Calculated properties

Task: estimate the r2SCAN result for a freestanding 1.17 nm thick membrane with (001) surface orientation, made of AsTa [I4₁md, no. 109] (non-symmetric slab, 8 layers of atoms, tantalum-terminated upper face decorated with ordered oxygen adatoms at an areal density of 8.4 nm⁻²).
Answer: adsorbate height h_O measured from the film's topmost atom 1.00 Å and smallest O adatom–Ta nearest-neighbour separation 1.99 Å